Calculated properties

According to r²SCAN-L, TiGaF6 [R-3] has an electronic DOS in a window of about ±0.4 eV centered on the Fermi energy of 0.370 states/eV per atom, a DOS spin polarization near EF of 99.93 % and a maximum atom-resolved spin moment of 0.900 μB.

At the DFT (PBEsol) level, the (001) facet of Ag5Pd4 [I4/mmm] (d_slab = 6.0 Å) shows a workfunction of 4.83 eV.

According to HSE03, CoFe4Mn2Pd5 [Pmm2] (remark: not the ground state) has a total magnetic moment per atom of 2.04 μB/atom.

At the DFT (PBEsol) level, the point defect Va_B× in B2CoO6Tl [R-3] (30-atom cell, μi = μi(pure element)) shows an energy of formation of 7.50 eV.

According to r²SCAN+D3(BJ), the (110) surface of Ti2NbSn [Ama2] (10.7 Å film) has an E_surf of 2.18 J/m².

According to DFT (PBEsol), the point defect Va_Pt× (site 2 of 4) in Pd2Pt9Sb [P4/mmm] (24 atoms/cell) has an electronic DOS in a window of about ±0.4 eV centered on the Fermi energy of 1.091 states/eV per atom.

According to r²SCAN+rVV10+SOC, the point defect Al_Ga× (next to 4 N) in Al4AsGa2N5 [Cm] (24-atom cell, μi = μi(pure element)) (remark: doubtful: it includes the strain energy of another functional's geometry) has an energy of formation of -1.74 eV.

At the hybrid DFT (HSE06) level, BrCa2ClFe2O4 [Cm] shows a calculated band gap of 2.82 eV.

According to DFT (r2SCAN), the (101) surface of Ba5O4 [I4/m] (9.3 Å film) has an electron affinity (EA) of 2.38 eV.

At the DFT (r2SCAN) level, the (001) surface of Cu4MnSe4 [I-42m] (11.1 Å film) shows a workfunction of 4.56 eV.

At the WC level, the point defect Ta_Cr in AuCrSe4 [P2/m] (1 of 4 replaced) (remark: doubtful: the moment doesn't fit the electron count, so bands are partly filled on this k-mesh) shows a total spin moment ms of the cell of 2.646 μB and a maximum atom-resolved spin moment of 3.064 μB.

According to DFT (r2SCAN), the point defect Va_Cs× in Cs2Mn3Te4 [Ibam] (36 atoms/cell) (remark: not the ground state) has an average outward displacement of the defect's nearest neighbors of -0.028 angstrom and a max. displacement of host atoms of 0.240 angstrom.

At the hybrid DFT (HSE06) level, the (111) facet of Ca6IrSr2 [Fm-3m] (d_slab = 6.5 Å) (remark: doubtful: it includes the strain energy of another functional's geometry) shows an E_surf of 0.36 J/m².

At the B3PW91 level, the point defect Va_O× (next to 2 In and 1 Sb) in In2MoO8Sb [Cmmm] (24 atoms/cell) (remark: not the ground state; doubtful) shows a calculated largest spacing between adjacent energy levels near the Fermi level of 1.305 eV.

At the DFT (r2SCAN) level, the (110) surface of RhPdZnGa [P4mm] (10.7 Å film) shows an electronic DOS in a window of about ±0.2 eV centered on the Fermi energy of 0.311 states/eV per atom.

According to DFT (PBEsol), the point defect Hg_Al in titanite-type AlCaO5Ta (1 of 4 replaced) has a total spin moment ms of the cell of 0.999 μB and a maximum atom-resolved spin moment of 0.200 μB.